Calculated properties

Formula & Symmetry & System & Method & Remark & Result \\
\hline
Ru & #194 & Co substituting for Ru at the unstable stacking fault for 1/3[11̄00] slip on (0001) & DFT-r2SCAN & not checked against measurements; the reference site may not be converged & ΔE_seg (site adjacent to the fault plane, nearest position, negative = segregation favored) -0.284 eV; change in fault energy per 1% of sites, estimated for a dilute random solid solution -14.1 mJ/m² \\
AlAs & F-43m & Sn on Al's site at the antiphase boundary on (110), after sliding sideways from the ideal structure, charge +1 & PBEsol on r2SCAN geometries & not checked against measurements & ΔE_seg (site adjacent to the fault plane, nearest position, negative = segregation favored) -0.671 eV \\